Calculated properties

When the O atom (of those within 4 Å) whose 1s level changes most at an O vacancy (charge +2) in a-InGaZnO4 at a low density of 5.24 g/cm³ is calculated with r²SCAN with half a core hole (remark: such values missed their lab check; a learned potential made the glass; some sites aren't minima in HSE06; most sites include a lasting rearrangement of the glass), the center of gravity of the O K-edge absorption between 528 and 548 eV, averaged over the 3 sites with 2 In and 2 Zn nearest neighbors (1 eV broadening, calibrated against the experimental ZnO peak) is 538.53 eV, the E_centroid (O K-edge XAS, 528–548 eV, 1 eV broadening, calibrated to expt. ZnO peak, avg. of the 5 sites bonded to 1 In + 1 Ga + 1 Zn) is 538.66 eV, the mean shift of the O K-edge absorption onset relative to the same atom in the defect-free structure (35 sites) is -0.30 eV, the O K-edge XANES onset shift vs. the same atom without the defect (min of 35 sites) is -1.72 eV, the displacement of the oxygen K-edge absorption threshold energy from the same atom's defect-free value, maximum over 35 sites is 0.77 eV and the 1σ spread in the O K-edge onset shift across 35 sites is 0.59 eV.